| Formula | Space group | Case | Theory | Remark | Result |
|---|---|---|---|---|---|
| free-standing monolayer phosphorene with an Pt adatom | - | - | r2SCAN+rVV10 | - | most stable charge with Fermi level in mid gap 0.00 e |
| (0001)-oriented α-phase Al$_2$O$_3$ (initially adsorbate-free) with 2 Cl substituted per O removed, at 7.3 O removed per nm² | - | removal of one surface atom as AlCl3(g), periodic surface cell, 1.37 nm² in area | rev-vdW-DF2//r2SCAN+rVV10 | not checked against measurements; a rebuilt layer, which a real surface needn't reach; an upper bound | removal energy (at the easiest site found, with any ligands taken from the surface) 1.24 eV |
| ZrO2 | Pca21 | Na on Zr's site | DD-RSH-CAM | this charge state isn't settled | distance from the Na atom to its nearest neighbour, O (charge +1) 2.17 Å; displacement of the Na atom from the lattice site (charge +1) 0.36 Å; distance from the Na atom to its nearest neighbour, O (charge 0) 2.08 Å; displacement of the Na atom from the lattice site (charge 0) 0.31 Å; distance from the Na atom to its nearest neighbour, O (charge -1) 2.07 Å; displacement of the Na atom from the lattice site (charge -1) 0.24 Å |
| interstitial F in amorphous InGaZnO4 of low density (5.53 g/cm³) | - | at a site where it rests at charge -1 as a fluoride ion, with F bonded to Zn at 2.01 Å, In at 2.06 Å, Fermi level at the conduction band minimum, against ½F2 | DFT (r2SCAN) | a learned potential made the glass; not checked against measurements; one site in one model | formation energy (charge -1) -3.79 eV |
| intermediate in the aqueous cleavage of the Si-N bond of Si(OH)3-NHSiH3 (a cluster model of silicon nitride) by HF | - | 3 further explicit waters, etchant at 1 mol/L, associative path; at this point: adduct | ωB97M-V/SMD//B3LYP-D4 | - | Si-N Wiberg bond order (bond to the leaving group) 0.42; intrinsic atomic orbital charge on the central Si 1.91 e; intrinsic atomic orbital charge on the leaving N -0.94 e; Si-F Wiberg bond order (new bond) 0.52 |
| MeOH adsorbed on bare anatase TiO2(101) | - | coverage 0.86 per nm², intact | ωB97M-V//r2SCAN+rVV10 | - | adsorption energy (negative if bound) -1.17 eV |
| adsorbed HCp on the (100) surface of HfN terminated by both hafnium and nitrogen | - | - | detailed balance with unit sticking on optB88-vdW//rev-vdW-DF2 | the same calculation in rev-vdW-DF2 missed its lab check on binding energies; the program warned about an electronic state | log10 of the desorption rate constant in s⁻¹ (200 °C) -2.5; log10 of the desorption rate constant in s⁻¹ (300 °C) 1.0; log10 of the desorption rate constant in s⁻¹ (400 °C) 3.5 |
| the reaction HF* → F* + H* on Ru(0001) | - | - | harmonic transition-state theory on r2SCAN+rVV10//rev-vdW-DF2 | the same calculation in rev-vdW-DF2 missed its lab check on barriers | log10 of the forward rate constant in s⁻¹ (200 °C) 9.6; log10 of the forward rate constant in s⁻¹ (300 °C) 10.0; log10 of the forward rate constant in s⁻¹ (400 °C) 10.3; log10 of the backward rate constant in s⁻¹ (300 °C, per site at unit coverages) 2.4; log10 of the reaction probability per collision from the gas (300 °C) -1.2 |
| gas-phase ion-pair formation e⁻ + CH2CHO → CH2=C=O⁺ + H⁻ + e⁻ | - | parent molecule: vinoxy radical | ωB97M-V//ωB97X-D3(BJ) | not checked against measurements | thermochemical threshold energy at 0 K 10.27 eV |
| niobium disilicide (NbSi$_2$) | P6$_2$22 | Nb-Si divacancy | DFT (r2SCAN) | this method missed its lab check on diffusion in compounds; a lower path may exist | migration barrier (in the basal plane) 2.53 eV; activation energy of diffusion, formation plus migration (in the basal plane, stoichiometric crystal at 300 °C) 7.13 eV; migration barrier (along c) 2.53 eV; activation energy of diffusion, formation plus migration (along c, stoichiometric crystal at 300 °C) 7.13 eV |
| bare W(110) | - | ordered monolayer of the thiol C8H18S (R-SH → RS* + ½ H2, R = octyl), 4.72 molecules per nm², 1 per cell | optB88-vdW on rev-vdW-DF2 geometries | not checked against measurements; noisy by about 0.05 eV | work function of the uncoated surface 5.07 eV |
| an O vacancy with added N near the interface of amorphous Al2O3 on amorphous In3GaZn2O8 | - | 0.4 Å into the amorphous In3GaZn2O8 from interface 1 | hybrid DFT (HSE06) | one site in one model | net spin moment (charge state +1) 2 μB; length of the N atom's shortest bond, to Zn (charge state +1) 2.021 Å; intrinsic atomic orbital (IAO) charge of the N atom (charge state +1) -0.50 e; largest Hirshfeld spin of one atom, on N (charge state +1) 1.61 μB |
| bare Mo(110) surface | - | reaction [C4H9O3P]H* + HfCl4 → [C4H9O3P]HfCl3* + HCl at a full inhibitor layer of butylphosphonic acid (bound by BuPO3H2 → PC4H10O3* + ½ H2; 5.9 per nm²), less one molecule per cell,, surface cell area 1.54 nm², p = 10 Pa | transition-state theory on rev-vdW-DF2//r2SCAN+rVV10 | not checked against measurements; a higher saddle may lie on the way; a lower path may exist; the reference layer relaxed to a lower form; with estimated vibrations | log10 of the net rate per site in s⁻¹, ignoring competing reactions (150 °C) -26.7; log10 of the net rate per site in s⁻¹, ignoring competing reactions (250 °C) -21.6; log10 of the net rate per site in s⁻¹, ignoring competing reactions (350 °C) -18.2 |
| SiH3SiHSiH3 adsorbed on Si-terminated ZrSi2(021) (axes c < a < b) | - | - | rev-vdW-DF2 | this method missed its lab check | formation energy (against SiH4(g) and H2(g)) -1.46 eV |
| isolated neutral S–Bi atom pair | - | sign convention: + for a positive Bi end, state: lowest found | scalar-relativistic r2SCAN | - | dipole moment (1.3 Å apart) -0.39 D; dipole moment (1.4 Å apart) -0.46 D; dipole moment (1.5 Å apart) -0.31 D; dipole moment (1.6 Å apart) -0.01 D; dipole moment (1.8 Å apart) 0.84 D; dipole moment (2 Å apart) 1.77 D |
| gaseous TeMeBr | - | name: bromo(methyl)tellurium | B2GP-PLYP-D3(BJ)//ωB97X-D3(BJ) | not checked against measurements | vertical ionization energy 8.19 eV; adiabatic ionization energy 8.16 eV; vertical electron affinity 0.51 eV; adiabatic electron affinity 1.60 eV; anion vertical detachment energy 2.44 eV |
| InAs (F-43m) with Cd on 3.7% of the In sites (6.6×10²⁰ cm⁻³) | - | periodic array of neutral dopants, at the undoped r2SCAN+rVV10 lattice, no spin-orbit coupling | HSE06 on r2SCAN geometries | not checked against measurements | shift of the valence band edge on doping (aligned at the host's cores) 0.107 eV; spectral weight kept by the valence band edge 96 %; share of the valence band edge on Cd 2.4 %; shift of the conduction band edge on doping (aligned at the host's cores) 0.074 eV; spectral weight kept by the conduction band edge 99 %; share of the conduction band edge on Cd 1.1 % |
| methylated a-SiO$_2$ representing SiOCH, with surface densities of 2.8 nm⁻² for Si-CH$_3$ and 1.4 nm⁻² for OH | - | SiH3(NSi2H6) adsorbed, 1.45 nm² of surface per supercell | ωB97M-V//r2SCAN+rVV10 | not checked against measurements; one patch of a glass that a learned potential made; the slab may have a lower form | molecular adsorption energy (negative if bound) -0.62 eV |
| α-titanium carbosilicide | - | relaxed using the r2SCAN functional | DFT (PBEsol) | - | mean Fermi velocity 5.37 ×10⁵ m/s |
| amorphous In-Ga-Zn oxide (In:Ga:Zn = 1:1:4) | - | In atom (with a share of the trapped electrons; neighbours O at 2.10, 2.33 and 2.34 Å; nearest metal Zn at 3.21 Å; 2.38 Å from the defect) at interstitial H (charge -1; as a hydroxyl; nearest metals In at 2.4 Å, Zn at 2.5 Å, In at 2.6 Å, Zn at 2.6 Å and Ga at 3.5 Å) | DFT (r2SCAN) | a learned potential made the glass; it may ionize in a larger cell; metals trap two of the electrons, and in HSE06 such forms are almost never as stable as charge +1 | gain of s electrons in the atom's sphere (relative to the same atom without the defect) 0.35 |
| otherwise bare Si(001)-2×1 with one Ge atom in the nearest like top site that isn't bonded to the site | - | reaction Cl* + H* → HCl(g) (recombinative desorption) at the two atoms of one dimer (Si-Cl and Si-H), slab model with a 2.36 nm² lateral cell | r2SCAN+rVV10 | this method missed its lab check on barriers; a lower path may exist; no saddle was found | activation barrier 2.90 eV |
| FSG (SiOF) with 7 at.% F (modeled as Si$_{36}$F$_8$O$_{68}$) | - | reaction Si-F + H2O → Si-OH + HF of one molecule with one Si-F bond, at one 1.58 Å bond picked as typical, with the attacked Si bonded to F at 1.58, O at 1.60, O at 1.62 and O at 1.62 Å, and the leaving F to 1 Si, at the transition state | r2SCAN+rVV10 | the glass is a bond-switching model | imaginary wavenumber with the rest of the glass held still 619 cm-1; distance from the attacked Si to the leaving F 1.98 Å; distance from the attacked Si to the molecule's O 1.74 Å; distance from the molecule's O to the transferred H 1.12 Å; distance from the leaving F to the transferred H 1.27 Å |
| hydroxylated m-HfO$_2$(-111) with terminal and bridging OH coverages of 2.3 and 2.3 nm⁻² | - | C atom (bonded to 2 F and C) of intact adsorbed hexafluorobutadiene, adsorbate coverage of 0.76 per nm² | PBEsol ΔSCF on r2SCAN+rVV10 geometries | its lab check passed, but had no case like this; a bond of the surface opens | core-level C 1s binding energy (from the vacuum level of the adsorbate-free surface, calibrated to one measured line) 294.33 eV |
| amorphous Si$_3$N$_4$ with surface densities of 4.3 NH$_2$ and 4.3 NH per nm² | - | reaction N-H* + MoOF4 → N-MoOF3* + HF, 1.16 nm² of surface per supercell | r2SCAN+rVV10 | this method missed its lab check on barriers; an electron probably moves on adsorption; its edge-sharing tetrahedra may be unusually reactive; one patch of a glass that a learned potential made; the slab has a lower form | activation barrier (from the adsorbed state) 0.87 eV |
| polar Pca2₁ ZrO$_2$ containing Be on 3.12% of cation sites together with compensating O-site vacancies on 1.56% of O sites | - | zero pressure, one Zr$_{31}$BeO$_{63}$ SQS | r2SCAN+rVV10 | not checked against measurements; uncertain, as one strain is very soft | Hill bulk modulus 196 GPa; Hill shear modulus 99 GPa |
| Σ83 (735)[11-2] symmetric tilt grain boundary in diamond-cubic Si | - | - | DFT (r2SCAN) | not checked against measurements; the cut leaves faces that lie above the crystal's plain ones | work of separation 2.56 J/m² |
| Ge | P63/mmc | slip by 1/3[-12-10] on (10-10), between atomic planes 1.15 Å apart, between its closer planes | HSE06 on r2SCAN geometries | not checked against measurements; the cell has little or no gap | unstable stacking fault energy (relaxed only along the normal) 2045 mJ/m² |
| α-PbO2-type TiO2 with 1 Zn for Ti and 1 O vacancy in 8 formula units | - | lowest arrangement found, stress-free | DFT (PBEsol) | the same calculation in r2SCAN+rVV10 missed its lab check; these methods wrongly put other TiO2 phases below rutile; the α-PbO2-type cell's phonons weren't tested | energy relative to the rutile phase 5.6 meV per formula unit |
| a free-standing (100) film of 8 cation layers cut from α-PbO2-type (Pbcn) SnO2 | - | indexed on a 4.7 × 5.7 × 5.2 Å cell, bare | r2SCAN+rVV10 | not checked against measurements | effective coordination number in cation layer 1 (counted from the surface, mean of both faces) 4.9; effective coordination number in cation layer 2 (counted from the surface, mean of both faces) 5.9; effective coordination number in cation layer 3 (counted from the surface, mean of both faces) 6.0; effective coordination number in cation layer 4 (counted from the surface, mean of both faces) 6.0 |
| reaction iPr-amd* → CH3CH(CH3)NC(CH2)NCH(CH3)CH3* + H* on Si-terminated NiSi2(111) | - | iPr-amd: N,N'-diisopropylacetamidinate | rev-vdW-DF2 | - | C-H distance in the transition state (breaking bond) 1.48 Å; magnitude of the transition state's imaginary frequency (rigid slab) 907 cm-1; net Bader charge on the adsorbate in the transition state -1.53 e; zero-point correction to the forward barrier -0.22 eV |
| TiN(111) capped by 1 ML O in the next-layer N positions, with one in three O bearing H | - | MoCl5 adsorbed, 0.93 nm² of surface per supercell | r2SCAN+rVV10 | not checked against measurements; includes a rearrangement of the surface | molecular adsorption energy (negative if bound) -2.29 eV |
| AlH$_2$Cl* dissociation to AlH$_2$* + Cl* on the CoAl(110) surface exposing both Al and Co | - | - | rev-vdW-DF2 | - | Al-Cl distance in the transition state (breaking bond) 2.54 Å; magnitude of the transition state's imaginary frequency (rigid slab) 72 cm-1; net Bader charge on the adsorbate in the transition state 0.02 e; zero-point correction to the forward barrier 0.02 eV |